Task: estimate the r2SCAN+U result for Al₃CrO₆ (Pc, #7).
Answer: mean atomic volume 8.8 A^3/atom

Q: What does r2SCAN meta-GGA give for Y6N5 (C2/m)?
A: The mean atomic volume is 16.2 A^3/atom.